PbAuInO₅ [No. 2]; r²SCAN+rVV10; calculated density 9.43 g cm⁻³; energy relative to the most stable decomposition products 101 meV atom⁻¹; energy of cohesion 3.94 eV/atom